{"compound": "Cu2CdSiS4", "space_group": "I-42m", "system": "(100) surface, 10.8 Å film", "method": "r²SCAN+SOC", "electron affinity [eV]": 4.97}
{"compound": "K2TlPO4", "space_group": "Imm2", "system": "(100) surface, 14.2 Å film", "method": "DFT-LDA", "electron affinity [eV]": 2.85}